First-principles data

With DFT-r2SCAN, we obtain for a free-standing 0.63 nm diameter [001] nanowire of Pt₂Si (I4/mmm) (12 atoms/cell, cell formula Pt₈Si₄, 300 K, I ∥ wire axis) (remark: not checked against measurements) a ballistic Landauer conductance of 2.49 G₀, a Sharvin conductance per unit area of 0.620 ×10¹⁵ S/m², an area-normalized ballistic conductance relative to bulk of 0.624 and a conductivity relative to bulk at the same constant relaxation time of 0.223. Calculations on an O atom (of a hydroxyl; neighbours Ga at 1.95 Å (which has 4 O), Zn at 1.98 Å (4 O); H at 1.002 Å; 1.0 Å from the defect) at interstitial H (charge +1; as a hydroxyl; nearest metals Ga at 2.3 Å, Zn at 2.3 Å, Zn at 2.7 Å, Ga at 2.8 Å and In at 3.0 Å) in low-density amorphous structure of InGaZnO₄ at 5.53 grams per cubic centimetre (spectral broadening 1 eV, measured ZnO peak used as the energy calibration standard) with r²SCAN with half a core hole (remark: such values missed their lab check; a learned potential made the glass) yield an O K-edge absorption threshold (taken at a cross-section of 0.25 Mb) of 533.44 eV, an E_centroid (O K-edge XAS, 528–548 eV) of 540.04 eV, an O K-edge XANES peak energy (peak 1 of 2) of 537.3 eV and a photon energy of O K-edge absorption peak 2 of 2 of 540.5 eV. With r²SCAN+rVV10, we obtain for the reaction OMe* + H* → MeOH (ligand's removal by adsorbed hydrogen; following MeOH → OMe* + H*) on bare Al(111) (1.10 nm² cell) a d(H–O) at the TS (bond formed) of 1.36 Å, a TS bond length of the shorter of the two H–Al bonds that are cleaved of 2.06 Å, a R(H-Al) in the transition-state geometry, longer of the two bonds broken of 3.50 Å, a TS bond length r(O–Al), shortest of 3 bonds broken in the reaction of 1.85 Å, a length of the longest of 3 scissile O–Al bonds in the TS geometry of 3.82 Å and a lower bound on ν‡ (imaginary mode, absolute value) of 1313 cm^-1. Calculations on Ir on Co's site in CoSi2 (Fm-3m) with optB86b-vdW on r²SCAN geometries (remark: not checked against measurements) yield a dissolution energy of Ir with elemental bulk Ir and Co as reference states of 0.21 eV. With DFT-r2SCAN, we obtain for Cu3Sn (Pmmn) (D0a structure, axes b < c < a, in tension along [001], other stresses relaxed) a frequency of the softest non-translational phonon mode in a small supercell under 15% tensile strain (negative values denote imaginary modes) of 1.20 THz. With DFT-r2SCAN, we obtain for an In atom (bonded to 5 O; 2.46 Å from the defect) at an O vacancy (charge 0; the missing O was bonded to 3 In and 1 Ga; nearest metals Ga at 1.5 Å, In at 2.0 Å, In at 2.4 Å, In at 2.5 Å and Ga at 3.5 Å) in amorphous In-Ga mixed oxide with a molar In-to-Ga ratio of 1:1 (remark: not checked against measurements; a learned potential made the glass; with the core hole its sign may differ) an initial-state contribution to the In 1s binding energy shift from the average over In atoms in the defect-free film of 0.41 eV and a ΔE_B(In 1s, initial state) with respect to the same site in the defect-free cell of 0.33 eV. With DFT-PBEsol, we obtain for an ordered alloy with Ag on 1 of 16 Cu sites in Cu (Fm3̄m) (Cu₁₅Ag (neutral, Im-3m), loaded in tension along [110] with the transverse and shear stresses relaxed) a true stress at 10% tensile strain of 4.31 GPa. With r²SCAN+rVV10, we obtain for the band of the torsion of OH bonded to Si (one mode per cell) at the reacting site before the step Hf-O-H* + HfCl4 → Hf-O-HfCl3* + HCl (earlier: HfCl4 binds at O-H and loses Cl as HCl, then H2O replaces the grafted group's Cl with OH, releasing HCl (three times)) on (101)-oriented alpha-cristobalite SiO₂ with 4.9 Q3 Si-OH surface sites per nm² (cell area 1.6 nm²) an assigned motion's contribution to the vibrational band of 76 %.